HSE06 ΔSCF on r2SCAN geometries gives an O atom (of a hydroxyl; neighbours Zn at 2.12 Å (which has 4 O), In at 2.17 Å (5 O), In at 2.21 Å (6 O); H at 0.986 Å; 0.99 Å from the defect) at interstitial H (charge +1; as a hydroxyl; nearest metals In at 2.5 Å, Zn at 2.6 Å, In at 2.6 Å, Zn at 2.7 Å and Ga at 2.9 Å) in low-density a-InGaZnO4 model with ρ = 5.53 g·cm⁻³ (remark: a learned potential made the glass; includes a lasting rearrangement of the glass; without the cell's charged background, about 0.2 eV higher per unit of positive charge) an O 1s core-level binding energy shift relative to the O average in the defect-free film of 1.46 eV.